Calculations on a tetragonal Ba2Cd(1 1 0) slab (I4/mmm) (film 11.9 angstroms in thickness) with MACE-MPA-0 (machine-learned potential) yield an E_surf of 0.32 J/m². Calculations on the (100) surface of HfFeNiSi2 (I-4m2) (5.5 Å film) with DFT-HSE06 (remark: doubtful: it includes the strain energy of another functional's geometry) yield an E_surf of 2.05 J/m². Calculations on a tetragonal CaCu2Al2(1 0 0) slab (I4/mmm) (film 6.2 angstroms in thickness) with HISS (remark: doubtful: it includes the strain energy of another functional's geometry) yield an E_surf of 1.14 J/m². Calculations on the (110) surface of Pt5Pd (P4/mmm) (5.9 Å film) with EAM (force field) yield an E_surf of 2.11 J/m².